DFT results

Compound	Symmetry	Functional	Net magnetic moment [μB per atom]
MnPdPtO6	P-31c	HSE06	0.33